DFT results

amorphous SiO₂ slab bearing 4.1 OH per square nanometer of surface, band of the bend of CH bonded to two C and Ru (mixed with the C-C stretch of CH bonded to two C and Ru; the highest in wavenumber of 4 such; 2 modes per cell) at the reacting site before the step O-H* + O-Ru(C5H5)* → (O)2Ru* + CpH (earlier: RuCp2 binds at O-H and loses Cp as CpH), 1.5 nm² supercell / PBEsol (remark: such values missed their lab check in r2SCAN+rVV10; one small patch, and a learned potential made the glass) / harmonic wavenumber (intensity-weighted mean) 1381 cm-1